Q: What does r²SCAN+U give for beta-chromium arsenate(110) (terminated by O (out of 3 O) over 2 O (out of 3 O) and O)?
A: The moment within spheres of topmost atoms (Cr) is 2.38 μB.

Q: What does r²SCAN+rVV10 give for a (100)-oriented surface of potassium hexachlororuthenate(IV) (No. 12) (terminated by Cl over K)?
A: The moment within spheres of topmost atoms (Ru) is 1.33 μB.

Task: estimate the r²SCAN+U result for CaMnF₅(10-2) (No. 15) (terminated by F over CaMnF₃).
Answer: moment within spheres of topmost atoms (Mn) 3.21 μB

Q: What does DFT (r2SCAN) give for Ba₅Cr₅O₁₄(10-10) (No. 164) (terminated by O (out of Ba₂CrO₂) over Ba₂CrO (out of Ba₂CrO₂) and O)?
A: The moment within spheres of topmost atoms (Cr) is 0.52 μB.